Simulation summary

W₃SeS (space group Cmcm) | rVV10 (remark: doubtful: the cell and its end members may not have kept one structure) | mixing energy relative to W₃S₂ and W₃Se₂ in the I4/mmm structure 0.271 meV/atom
W6Se3S (space group Amm2) | PET-OMat-S (machine-learned potential) (remark: doubtful: it includes the strain energy of another functional's geometry) | mixing energy relative to W₃S₂ and W₃Se₂ in the I4/mmm structure 3.703 meV/atom